Computed values

* triclinic La₃Au₈Al₃ (No. 2), neutral missing Al atom (5-fold site), 28-atom supercell: r2SCAN meta-GGA mean outward relaxation of the nearest neighbours around the defect 0.057 Å, maximum host-atom displacement 0.276 Å
* orthorhombic BeZn₂S₃ (No. 44), (010) surface plane, 5.5 Å thick film: HSE06 hybrid DFT electron affinity (EA) 2.84 eV
* Ba2CN2Br2 (C2/m): PET-OMat-S (machine-learned potential) bulk modulus B 30 GPa
* hexagonal Nb₄B₂SnAs (No. 187): TM electronic density of states near the Fermi level (within about 0.2 eV) 0.398 states/eV per atom
* trigonal Y₃RuGa₃Ge₂ (No. 157), neutral missing Y atom, 27-atom cell, μi = μi(pure element): r2SCAN meta-GGA formation energy E_f 3.74 eV
* hexagonal YRh₆Si₄ (No. 187), neutral missing Si atom (9-fold site), 33-atom cell, μi = μi(pure element): PET-OMAD-S (machine-learned potential) formation energy E_f 4.47 eV
* tetragonal LaYBi (No. 139), (100) surface plane, 8.9 Å thick film: HSEsol+SOC workfunction 3.12 eV
* orthorhombic Pd₈AuIn₂ (No. 71), (001) surface plane, 18.0 Å thick film: DFT (PBEsol) surface energy 1.63 J m-2
* tetragonal CaZnSi₂N₄ (No. 82): PBE0 mean atomic volume 11.2 Å3/atom
* tetragonal Sc₂GaAlN₄ (No. 82), neutral missing Al atom, 32-atom cell, μi = μi(pure element): r²SCAN+D3(BJ) (remark: doubtful: it includes the strain energy of another functional's geometry) formation energy E_f 10.18 eV
* orthorhombic Ca₃MgO₄ (No. 47), substitutional Zn on the Mg site, 1-in-4 replacement: r2SCAN meta-GGA unit cell dimension a 3.283 Å, lattice parameter b 4.712 Å, c-axis length 6.593 Å, average of the 6 shortest interatomic distances from the doping site 2.316 Å, volumetric strain based on volume per atom 0.032 %
* ordered Ba₀.₈Ca₀.₂Te, (11-20)-cut slab, around 10 Å thick, {110} surface in the parent cubic setting, substitutional Sr on the outermost Ba sites: HSE06 hybrid DFT computed minimum direct band gap 2.475 eV
* Ba4SrO5 (I4/m), As substituting for O (next to 4 Ba and 2 Sr), 1 in 20: HSE06 hybrid DFT computed maximum gap around the Fermi energy 1.469 eV, computed energy gap between occupied and unoccupied states 0.911 eV, M_tot per cell 1 μB, maximum atom-resolved spin moment 0.352 μB
* hexagonal Ca₅Ir₃O₁₂ (No. 189), substitutional C on the O site (4-fold site), 1-in-24 replacement: SevenNet-l3i5 (machine-learned potential) substitutional energy 4.20 eV
* orthorhombic VW₂Si₆ (No. 21), (001) surface plane, 12.9 Å thick film: HSE06 hybrid DFT workfunction 4.32 eV
* orthorhombic Ta₄Ga₂N (No. 55), (100) surface plane, 10.8 Å thick film: HSEsol+SOC workfunction 4.49 eV
* trigonal Co₇Ni₂ (No. 162): PET-OMat-S (machine-learned potential) G_VRH 97.16 GPa, aggregate Young's modulus Y (VRH) 244.2 GPa, elastic modulus C11 328.4 GPa, elastic modulus C12 100.2 GPa, elastic modulus C13 72.26 GPa, elastic modulus C33 360.7 GPa
* rhombohedral BaNiGe₂ (No. 166), (11-20) surface plane, 4.1 Å thick film: HSE06 hybrid DFT (remark: doubtful: it includes the strain energy of another functional's geometry) surface energy 0.75 J m-2
* δ-Al3Ni2 (P-3m1), Hg substituting for Al (11-fold site), 1 in 18: MS-PBEl electronic density of states near the Fermi level (within about 0.4 eV) 0.307 states/eV per atom
* monoclinic Rb₂ThAg₂Se₄ (No. 12), substitutional Sb on the Se site (4-fold site), with 8.33% antimony: MS0 (remark: doubtful: the moment doesn't fit the electron count, so bands are partly filled on this k-mesh) M_tot per cell 0.667 μB, maximum atom-resolved spin moment 0.114 μB
* Mg2Mo3O8 (P63mc), In substituting for Mo, 1 in 6: r2SCAN meta-GGA computed maximum gap around the Fermi energy 0.416 eV, computed energy gap between occupied and unoccupied states 0.000 eV
* monoclinic HfSeTe (No. 8), isolated sheet, 1-layer slab: r²SCAN+D3(BJ) ionization potential 4.96 eV
* hexagonal W₃Se₂Te₄ (No. 187), substitutional I on the Se site, 1-in-8 replacement: MS-B86bl computed energy gap between occupied and unoccupied states 0.000 eV
* tetragonal Hf₂Sn (No. 139): r2SCAN meta-GGA unit cell dimension a 3.658 Å, c-axis length 9.677 Å, mass per unit volume 12.20 g/cc, mean nearest-neighbour distance 3.035 Å, shortest interatomic distance 3.035 Å